Simulation summary

Crystal & Symmetry & System & Method & Remark & Result \\
\hline
amorphous In-Ga oxide (In:Ga = 1:5) & - & O atom (bonded to 1 In and 2 Ga; 2.40 Å from the defect) at an O vacancy (charge 0; the missing O was bonded to 3 Ga; nearest metals Ga at 1.5 Å, Ga at 1.5 Å, Ga at 3.4 Å, Ga at 3.7 Å and Ga at 3.7 Å) & LAK on r2SCAN geometries & such values missed their lab check; a learned potential made the glass; includes a lasting rearrangement of the glass & ¹⁷O quadrupolar coupling constant C_Q 3.82 MHz \\
(001)-oriented polar orthorhombic Hf0.5Zr0.5O2 (space group Pca2_1) between short-circuited (0001)-oriented zirconium electrodes & - & 8 cation layers, ordered alloy, hcp Zr strained to match the film, abrupt interfaces, single domain, polarization referenced to cubic fluorite & TASK on r2SCAN+rVV10 geometries & not checked against measurements; the electrode is strained by up to 6.6%; an electrode reconstructed & electric field across the film thickness (negative when opposing the polarisation) 3.2 MV/cm \\
amorphous oxide of Ga and Zn in the atomic ratio 2:1 & - & Ga atom (bonded to 4 O at 1.83 to 1.86 Å), undefected host, quenched structure no. 4 & LAK on r2SCAN geometries & such values missed their lab check; a learned potential made the glass & ⁷¹Ga QCC (C_Q) -12.5 MHz \\
Nb & Im-3m & Sc at a substitutional site (Sc_Nb) & GGA-PBEsol & a doubtful electronic state; this method missed its lab check & trace of the relaxation volume tensor 3.4 Å^3 \\
cleavage of CH3CHCHC* into CH3CCHC* and H* on the Al/Cu-terminated (101) surface of θ-phase CuAl2 & - & - & rev-vdW-DF2 & not checked against measurements & energy change of the surface reaction, each species adsorbed on its own 0.02 eV \\
elementary step NH3* → NH2* + H* on O-covered Ir(111) with 9.7 preadsorbed O atoms per nm² & - & slab cell with a surface area of 1.03 nm² & harmonic transition-state theory on r2SCAN+rVV10//rev-vdW-DF2 & the same calculation in rev-vdW-DF2 missed its lab check on clean surfaces' barriers; the layer rearranges into a higher form than its reference, and a lower one may exist; the barrier may be too high, as the path starts above the reactants' lowest state; the search may have missed a lower arrangement of the layer & log10 k_fwd (s⁻¹) at 200 °C -6.0; log10 k_fwd (s⁻¹) at 300 °C -2.7; log10 k_fwd (s⁻¹) at 400 °C -0.4; lg(k_rev/s⁻¹) at 300 °C, site-normalised, unit coverages 9.4 \\
aqueous-phase Si–Cl bond breaking induced by the HF2⁻ ion in Si(SiH3)3–Cl (model cluster for halogen-etched silicon) & - & 1 extra explicit H2O, 1 M etchant, associative mechanism & PBE0-D3(BJ)/SMD//B3LYP-D4 & this method missed its lab check; no saddle was found, so a constrained structure stands in for it; with so few waters the separated reactants lie too high, so the etchant seems too reactive & G_rel(TS2) at 25 °C (Si–Cl bond rupture, isolated reactants = 0) 0.8 kJ/mol \\
HfSiO4 & I41/amd & Ti on Hf's site next to a vacancy of Si, charge -3, spin 1/2, about Cs symmetry, nucleus: Hf with 8 O at 1.92 to 2.36 Å, 4.5 Å from the atom with the most spin & DD-PBE0 on HSE06 geometries & - & local spin population from Voronoi analysis 0.001 electrons \\
bixbyite In2O3 & - & Ti–Zn defect pair (Ti_In–Zn_In), charge 0, on the In site with 6 O at 2.18 Å and the In site with 6 O at 2.13 to 2.23 Å, atom: Zn with 5 O at 2.01 to 2.50 Å, part of the defect & HSE06 ΔSCF on r2SCAN geometries & such values missed their lab check, which had only other elements & ΔE_B(Zn 2p) relative to Zn_In (q = -1) 0.69 eV \\
aqueous-phase [CrO2(C4H5O6)(OH)] & - & tetrahedral, singlet, ligand bound by 1 alcohol O, protonated at alcohol O and carboxyl O ×2; ligand, in any protonation state: L-tartrate & B3LYP-D4/C-PCM with no outer waters & - & bond distance d(O–H) for the H with the most positive atomic charge 0.978 Å; zero-point energy 327.2 kJ/mol; coordination number of the Cr center 4 \\
α-quartz GeO2 & - & N replacing O (N_O), spin magnetic moments of 1 and 2 μB in charge states +2 and +1, respectively, metastable in charge state +1 & HSE & it has rearranged away from the named sites; the same atoms are lower as another defect; a lower electronic state was found; such energies were too low in their lab check & vertical emission energy for radiative capture of an electron by the defect in charge state +2 0.96 eV; vertical electron photoionization energy of the defect in charge state +1 4.72 eV; vertical transition energy for radiative hole capture, initial charge state +1 0.87 eV; vertical optical transition energy for hole ionization at q = +2 4.63 eV \\
wurtzite GaN & P6_3mc & nitrogen vacancies, net charge +3 e & r2SCAN + T-matrix & not checked against measurements; the defect's scattering is probably a little low; a charged defect's resonance can depend on the cell's size; a lower structure may have been missed; this charge state may not be the stable one & lowest-lying phonon scattering resonance frequency, phase-shift derived, sharp or broad 3.3 THz \\
amorphous In-Ga-Zn oxide (In:Ga:Zn = 5:1:6) & - & In atom (bonded to 5 O; 3.20 Å from the defect) at interstitial H (charge -1; as a hydroxyl; nearest metals Zn at 2.3 Å, Zn at 2.4 Å, Zn at 2.5 Å, In at 2.5 Å and Zn at 2.8 Å) & r²SCAN & not checked against measurements; a learned potential made the glass; it may ionize in a larger cell; metals trap two of the electrons, and in HSE06 such forms are almost never as stable as charge +1; without the cell's charged background, about 0.2 eV higher per unit of positive charge; with the core hole its sign may differ & initial-state ΔBE(In 1s) vs. the In mean in the defect-free film -0.09 eV; initial-state In 1s core-level binding energy shift relative to the same atom in the defect-free structure 0.05 eV \\
WC & P-6m2 & Cd diffusing by the vacancy mechanism, occupying the C lattice site, associated with a missing C atom & RPBE on r2SCAN geometries & the same calculation in r2SCAN missed its lab check; an upper bound & extrinsic diffusion activation energy (fixed vacancy concentration) 2.38 eV \\
Zn on Hf's site near the interface of amorphous HfO2 on amorphous InGaZn4O7 & - & 2.5 Å into the amorphous HfO2 from interface 1, at a site bonded to 7 O, Fermi level at the VBM of amorphous InGaZn4O7, against hcp Zn and hcp Hf & r²SCAN & one site in one model; not checked against measurements & formation energy (q = +1) 8.94 eV; formation energy (q = 0) 9.35 eV; formation energy (q = -1) 10.18 eV; formation energy (q = -2) 10.89 eV \\
sapphire (Al2O3) & - & Sc replacing Al (Sc_Al), charge -1, spin 1/2, about C1 symmetry, nucleus: O with 3 Al at 1.81 to 1.95 Å and 1 Sc at 2.19 Å, 2.19 Å from the atom with the most spin, the 3rd highest in isotropic coupling's size of 3 such & HSE & - & p contribution to the site's PAW-sphere spin magnetisation 0.003 electrons \\
Al(OH)F(H2O)-NHAl(OH)2(H2O) dissolved in water & - & initial state, bond at the dash not yet attacked & B3LYP-D4/C-PCM & - & Al–N distance to the leaving group 1.918 Å \\
perovskite BaZrO3 with 2 Y for Ba and 1 Ba vacancy in 8 formula units & - & lowest arrangement found, stress-free, space group Pmm2, pseudocubic axes a ≤ b ≤ c & GGA-PBEsol & the same calculation in r2SCAN+rVV10 missed its lab check; the cell is polar, so this may be a frozen ferroelectric's response & ω_soft (E ∥ a) 225 cm⁻¹; ω_soft (E ∥ b) 228 cm⁻¹; ω_soft (E ∥ c) 196 cm⁻¹; soft-mode dielectric strength normalised to the sum over all polar phonons (E ∥ a) 0.18; soft-mode fraction of the ionic dielectric tensor component ε_ion,bb 0.20; soft-mode share of the c-axis lattice permittivity 0.25 \\
single Os atom adsorbed on Zn(0001) & - & - & r2SCAN+rVV10 & the adatom is partly embedded, or the surface buckles under it & nearest Zn neighbor distance at the minimum-energy binding site 2.27 Å; vertical adatom height in the most favourable adsorption site, referenced to the clean surface's outermost atom 1.33 Å; net Bader charge at the lowest-energy adsorption site -0.74 e; abs(m_s) of the adatom from Hirshfeld partitioning, lowest-energy adsorption site 0.00 μ_B \\
(2×2)-O/Ru(0001) (0.25 ML, hcp hollow) & - & Si atom (in a molecule with no bond to the surface; bonded to O and 3 C) of intact adsorbed SiMe3(OEt), at a coverage of 0.99/nm² & r2SCAN ΔSCF on r2SCAN+rVV10 geometries & not checked against measurements & initial-state part of the Si 2p3/2 shift (relative to Si bonded to O and 3 C in gaseous SiMe3(OEt), after adding the adsorbate-free surface's work function) 1.44 eV \\
amorphous In-Zn oxide (In:Zn = 1:2) & - & Zn atom (bonded to 4 O; 2.84 Å from the defect) at an O vacancy holding two H (charge +2; as one H on metal and a hydroxyl; the missing O was bonded to 2 In and 2 Zn; nearest metals Zn at 1.9 Å, In at 2.4 Å, Zn at 2.7 Å, In at 2.7 Å and Zn at 3.1 Å) & r²SCAN & such values missed their lab check; a learned potential made the glass & nuclear quadrupole coupling constant C_Q of ⁶⁷Zn 19.4 MHz; quadrupole asymmetry parameter η 0.40 \\
bixbyite Y2O3 & - & Ge–Si defect pair (Ge_Y–Si_Y), charge-state-specific ground-state geometry & r²SCAN & not checked against measurements & lowest eigenvalue of the elastic dipole tensor in charge state 0 (positive for lattice expansion) -12.6 eV; intermediate principal elastic dipole component, charge 0 (sign convention: positive = expansive) -6.8 eV; P_1 in the 0 charge state (elastic dipole principal values ordered P_1 ≥ P_2 ≥ P_3, positive for dilatation of the crystal) -5.7 eV \\
H:Si(001)-2×1 & - & reaction GeH3SiH3(g) + H* → SiH3* + GeH4(g) (exchange with a surface group; the molecule's Si atom gives one of its own H atoms to the leaving group, and takes the surface's) at a surface Si atom, A_cell = 2.36 nm² & HSE06-D3(BJ)//r2SCAN+rVV10 with a CCSD(T) cluster correction & not checked against measurements; a lower path may exist & activation energy from the adsorbed state 2.27 eV; ΔE‡ relative to separated reactants 1.77 eV; ΔE‡_rev (adsorbed products → TS) 2.18 eV; overall energy barrier including desorption (largest rise from any state to a subsequent one) 2.27 eV \\
beta-Si3N4 & - & C–C defect pair (C_Si–C_Si), charge -4, C1 but nearly Cs symmetry, further mode above the host's phonon bands: the only one calculated, largest on an N with 2 Si as neighbours & r²SCAN & the structure may be metastable in r2SCAN; the defect has a further local mode, which wasn't calculated & ω_harm 1268 cm⁻¹ \\